Calculated properties

Q: What does HSE give for interstitial C near the interface of nitrided SiO2 on the polar faces of 4H-SiC (1.8 Å into the amorphous SiO2 from interface 1, the Si face, (0001), of 4H-SiC against nitrided SiO2, bonded to 1 C + 1 H at charge +2, bonded to 1 C + 2 Si at charge -2) (remark: one site in one model; the defect moves or rebonds away from this site; this method missed its lab check)?
A: The Hubbard U of the defect level, U_eff, with q = 0 as the middle charge state is 2.73 eV.

Q: What does r²SCAN give for a Ga vacancy near the interface of a SiO2 layer on a GaN(1-100) substrate (6.2 Å into the GaN from interface 2, at a site bonded to 4 N) (remark: one site in one model; the same calculation in HSE06 missed its lab check)?
A: The Hubbard U of the defect level, U_eff, with q = -1 as the middle charge state is 0.49 eV and the Hubbard U of the defect level, U_eff, with q = -2 as the middle charge state is 0.47 eV.

Q: What does HISS give for nitrogen on the oxygen site near the interface of a-HfO2 on a-InGaZn4O7 (6.5 Å into the amorphous InGaZn4O7 from interface 2, at a site bonded to 1 Ga + 1 In + 2 Zn) (remark: one site in one model; includes a wider rearrangement of the stack; not converged with the cell's size; an unsure charge correction; the same calculation in HSE06 missed its lab check)?
A: The Hubbard U of the defect level, U_eff, with q = +4 as the middle charge state is -0.74 eV, the Hubbard U of the defect level, U_eff, with q = +3 as the middle charge state is -0.19 eV and the Hubbard U of the defect level, U_eff, with q = +2 as the middle charge state is 0.47 eV.

Task: estimate the HSE result for H_i near the a-HfO2/a-Al2O3 interface (5.8 Å into the amorphous HfO2 from interface 1, bonded to 1 O at charge +1, bonded to 3 Hf at charge -1) (remark: one site in one model; the H stays a proton, with its electrons on the stack's own atoms; its depth differs with its charge; this method missed its lab check).
Answer: Hubbard U of the defect level, U_eff, with q = 0 as the middle charge state -1.42 eV

Q: What does TASK give for a single Si vacancy in the near-interface region of SiO2 on (111)-oriented Si (1.5 Å into the Si from interface 2, at a site bonded to 4 Si) (remark: one site in one model; the defect moves or rebonds away from this site; includes a wider rearrangement of the stack; the carrier is trapped on other atoms nearby; the same calculation in HSE06 missed its lab check)?
A: The Hubbard U of the defect level, U_eff, with q = 0 as the middle charge state is 1.37 eV.

Task: estimate the HISS result for H_i near the a-La2O3/a-HfO2 interface (3.8 Å into the amorphous HfO2 from interface 1, bonded to 1 O at charge +1, bonded to 2 Hf + 2 La at charge -1) (remark: one site in one model; its depth differs with its charge; the same calculation in HSE06 missed its lab check).
Answer: Hubbard U of the defect level, U_eff, with q = 0 as the middle charge state -4.17 eV

Task: estimate the r²SCAN result for arsenic vacancy near the Al2O3/In0.5Ga0.5As(110) interface (7.1 Å into the In0.5Ga0.5As from interface 1, the upper (110) face of In0.5Ga0.5As against Al2O3, at a site bonded to 2 Ga + 2 In) (remark: one site in one model; the same calculation in HSE06 missed its lab check).
Answer: Hubbard U of the defect level, U_eff, with q = +1 as the middle charge state 1.22 eV and Hubbard U of the defect level, U_eff, with q = 0 as the middle charge state -0.21 eV

Q: What does HISS give for Si on Hf's site near the interface of monoclinic HfO2(001) on amorphous SiO2 (5.8 Å into the monoclinic HfO2 from interface 1, at a site bonded to 7 O) (remark: one site in one model; its depth differs with its charge; the same calculation in HSE06 missed its lab check)?
A: The Hubbard U of the defect level, U_eff, with q = 0 as the middle charge state is 4.25 eV.

Q: What does HSE give for O_i near the a-Al2O3/a-In3GaZn2O8 interface (2.7 Å into the amorphous In3GaZn2O8 from interface 1, bonded to 1 In + 1 O + 1 Zn at charge +1, bonded to 2 Ga + 1 In at charge -2) (remark: one site in one model; the defect moves or rebonds away from this site; not converged with the cell's size; this method missed its lab check)?
A: The Hubbard U of the defect level, U_eff, with q = -1 as the middle charge state is -1.38 eV.

Task: estimate the r²SCAN result for H interstitial near the HfO2–Ge(001) interface (1.2 Å into the Ge from interface 2, the lower (001) face of Ge against HfO2, bonded to 1 O at charge +1, bonded to 1 O at charge -1) (remark: one site in one model; includes a wider rearrangement of the stack; the H stays a proton, with its electrons on the stack's own atoms; its depth differs with its charge; the same calculation in HSE06 missed its lab check).
Answer: Hubbard U of the defect level, U_eff, with q = 0 as the middle charge state -0.44 eV

Q: What does HISS give for O_i near the a-ZrO2/a-Al2O3 interface (1.5 Å into the amorphous Al2O3 from interface 1, bonded to 1 Al + 3 Zr at charge +2, bonded to 3 Al + 1 Zr at charge -2) (remark: one site in one model; includes a wider rearrangement of the stack; not converged with the cell's size; the same calculation in HSE06 missed its lab check)?
A: The Hubbard U of the defect level, U_eff, with q = -1 as the middle charge state is -2.00 eV.

Task: estimate the TASK result for In_P near the pseudomorphic In0.5Ga0.5As/InP(001) heterointerface (8.1 Å into the InP from interface 1, at a site bonded to 4 In) (remark: one site in one model; the same calculation in HSE06 missed its lab check).
Answer: Hubbard U of the defect level, U_eff, with q = 0 as the middle charge state 0.35 eV and Hubbard U of the defect level, U_eff, with q = -1 as the middle charge state 0.44 eV

Q: What does r²SCAN give for one N atom replacing one O atom in amorphous In-Ga-Zn oxide (In:Ga:Zn atomic ratio 2:3:1) (at an O site originally bonded to Ga at 1.98 Å, In at 2.14 Å, In at 2.20 Å, In at 2.28 Å) (remark: a learned potential made the glass; not checked against measurements, and a related check on crystals missed; a single hole may be bound too weakly; one site in one model)?
A: The effective correlation energy U is -1.31 eV.

Task: estimate the HSE result for a near-interfacial V_O center in the Al2O3 (amorphous)/β-Ga2O3(-201) stack (1.4 Å into the amorphous Al2O3 from interface 1, at a site bonded to 3 Al) (remark: one site in one model; a lower structure may be missing; this method missed its lab check).
Answer: Hubbard U of the defect level, U_eff, with q = +1 as the middle charge state -0.67 eV